compound; space group; functional; formation energy [eV per atom]
SrCu₂As₂; P4/nmm; r2SCAN; -0.61